Calculations on WMo3S7Se in P3m1 with PBE+D3(BJ) yield a lattice constant a of 3.164 Å and a lattice constant c of 24.32 Å. Calculations on monoclinic ordered TiGe0.5Si1.5 in C2 with DFT (PBE) yield a lattice constant a of 4.871 Å, a lattice constant b of 8.370 Å and a lattice constant c of 4.951 Å. Calculations on Ge_As in tetragonal As1 H1 Mg2 in P4/mmm (substituted fraction x = 1/8) with DFT (PBEsol) yield a lattice constant a of 4.257 Å, a lattice constant c of 3.560 Å, a mean distance from the doped site to its 8 nearest neighbours of 2.756 Å and a change in volume per atom of 0.305 %. With DFT (PBEsol), we obtain for Fe_Al (next to 4 Al and 10 Li) in trigonal intermetallic Li5Al4 in P-3m1 (substituted fraction x = 1/16) a lattice constant a of 4.414 Å, a lattice constant c of 8.271 Å, a mean distance from the doped site to its 14 nearest neighbours of 2.820 Å and a change in volume per atom of -1.561 %.